Computed values

crystal  case  theory  remark  result
bare Ru(0001) surface  reaction [C5H6O2]H* + Ru(EtCp)(dmpd) → [C5H6O2]Ru(EtCp)* + Hdmpd (Ru(EtCp)(dmpd) = (2,4-dimethylpentadienyl)(ethylcyclopentadienyl)ruthenium) at a full inhibitor layer of acetylacetone (enol) (bound by Hacac → C5H7O2* + ½ H2; 2.5 per nm²), less one molecule per cell,, 1.57 nm² cell, gas at 10 Pa  transition-state theory on rev-vdW-DF2//r2SCAN+rVV10  not checked against measurements; with estimated vibrations  log10 of the surface reaction rate constant relative to the adsorbed state, k in s⁻¹, T = 250 °C -5.8
interstitially dissolved O at the [001] symmetric tilt Σ5 (310) boundary in CsCl-type RuAl  one solute atom per 0.84 nm²  DFT (r2SCAN)  not checked against measurements  Rice-Wang embrittlement energy per solute atom, signed negative for embrittlers and positive for cohesion enhancers, solute not redistributed after cleavage -0.51 eV; W_sep(segregated) − W_sep(clean), as-cleaved solute position -0.10 J m⁻²; E_seg^FS of an interstitial solute from bulk RuAl, solute kept at its as-cleaved position (negative = bound) -2.21 eV